Computed values

Formula & Space group & Functional & Remark & Pugh's ratio B/G & Longitudinal elastic wave velocity (v$_{l}$) [km/s] & Transverse sound velocity [km/s] & Average elastic wave velocity v$_{m}$ [km/s] & Debye temperature θ$_{D}$ [K] & Minimal lattice thermal conductivity (k$_{min}$) [W/(m K)] \\
\hline
Sm$_{4}$Mg$_{7}$Ge$_{6}$ & C2/m, no. 12 & r2SCAN & metallic, and in good metals electrons carry most of the heat & 1.37 & 4.95 & 3.01 & 3.33 & 352 & 0.77 \\
GaCrWO$_{6}$ & P4$_{2}$nm, no. 102 & r²SCAN+U & - & 2.02 & 7.32 & 3.99 & 4.46 & 608 & 1.8 \\
BaGeS$_{3}$ & P2$_{1}$/c, no. 14 & r²SCAN+rVV10 & - & 2.19 & 3.60 & 1.92 & 2.14 & 214 & 0.47 \\
RbGeB3O7 & Pna21 & r2SCAN & - & 1.48 & 4.47 & 2.66 & 2.95 & 374 & 0.99 \\